When LaGdCl3 (C2/m) is calculated with r²SCAN+rVV10 shifted to the HSE06 gap, the theoretical excess of the optical onset over the energy gap is 0.11 eV, the direct optical absorption onset E_onset at 10 μm⁻¹ is 1.22 eV, the absorption coefficient at 589 nm from direct transitions is 29 per μm and the theoretical maximum power conversion efficiency of a 0.5 μm thick solar cell from direct absorption is 25.2 %.

We ran r²SCAN on RbIrCdH₆ (P312, #149) and found that its energy separation between the two highest valence bands is 0.00 eV.

When ZnIn₃AsTe₄ (P1, #1) is calculated with HSE06, the theoretical direct band gap is 1.47 eV, the theoretical band-gap energy (incl. SOC) is 1.19 eV and the theoretical lowest direct bandgap including spin-orbit interaction is 1.19 eV.

When K₃TlBr₄ (I4/mmm, #139) is calculated with r²SCAN with spin–orbit coupling, the r2SCAN band gap with spin-orbit coupling is 3.03 eV.

When FrIrGe (P4/nmm, #129) is calculated with r²SCAN+rVV10, the density of states at the Fermi energy including spin-orbit interaction is 0.22 per eV per atom.

We ran r²SCAN on TlNb(AsO₄)₂ (P3̄m1, #164) and found that its average volume of thallium atoms by Bader partitioning is 30.8 Å3, its average volume of niobium atoms by Bader partitioning is 8.8 Å3, its average volume of arsenic atoms by Bader partitioning is 8.1 Å3 and its average volume of oxygen atoms by Bader partitioning is 17.0 Å3.

We ran r²SCAN on Zr₃AuAl₃ (Cmcm, #63) and found that its plasma frequency is 3.33 eV, its rms electron group velocity at E_F is 3.86 ×10⁵ m/s, its electrical resistivity times electron MFP is 17.7 ×10⁻¹⁶ Ω m², its minimum plasma energy ħω_p is 2.30 eV, its largest intraband plasma frequency is 4.26 eV and its resistivity scaling figure of merit ρλ for the best axis is 10.9 ×10⁻¹⁶ Ω m².

We ran r²SCAN on Ta2Ru3Ga (Cmmm) and found that its minimum tantalum–ruthenium bond distance d_min is 2.66 angstrom and its minimum ruthenium–gallium bond distance d_min is 2.69 angstrom.

We ran r²SCAN+U+rVV10 on Mn₅FeO₁₂ (C2/m, #12) and found that its volume is 10.4 Å³/atom.

We ran r²SCAN on Fe3AgN (Pm-3m) and found that its formation enthalpy is 0.04 eV per atom.

We ran r²SCAN on La₃Pd₃Au (C2/m, #12) and found that its DOS at the Fermi level is 0.70 per eV per atom.

When C₄H₂N₂O₄ (P2₁2₁2₁, #19) is calculated with r²SCAN+rVV10 shifted to the HSE06 gap, the refractive index in the long-wavelength limit is 1.77, the optical permittivity ε_opt is 3.14, the index of refraction at 589 nm is 1.82, the birefringence Δn at long wavelengths is 0.213, the optical birefringence at 589 nm is 0.241 and the Abbe number is 21.